We ran r²SCAN+rVV10 on the (100) surface of MgB4 [Pnma] and found that its surface energy per unit area is 2.1 J m⁻².
When W3Gd2O12 [No. 60] is calculated with HSE06, the calculated min. direct gap is 6.24 eV.